Simulation summary

Hf₆CoGa₂ (space group P6̄2m, no. 189)
functional: DFT (r2SCAN)
G: 68 GPa
elastic modulus: 173 GPa